First-principles data

crystal & system & method & remark & stable charge state (E$_{F}$ at VBM of orthorhombic HfO$_{2}$) [e] & favored charge state at E$_{F}$ = E$_{C}$ of orthorhombic HfO$_{2}$ [e] \\
\hline
interstitial-type O defect near the interface of an orthorhombic HfO$_{2}$(100) layer on non-crystalline SiO$_{2}$ & d = 1.2 Å from interface 1 into a-SiO$_{2}$, bonding: 2 O (q = +2), 1 Hf + 1 Si (q = -2) & TASK & one site in one model; shallow levels aren't counted; includes a wider rearrangement of the stack; the defect moves or rebonds away from this site; its depth differs with its charge & 1 & -2 \\